First-principles data

With PET-OMat-S (machine-learned potential), we obtain for orthorhombic Ni2Pt3MnPd2 in Cmmm a bulk elastic modulus of 160 GPa.
Calculations on tetragonal Ni2LaGe2 in I4/mmm with LAK (remark: doubtful: it includes the strain energy of another functional's geometry) yield an enthalpy of formation of -0.62 eV atom⁻¹.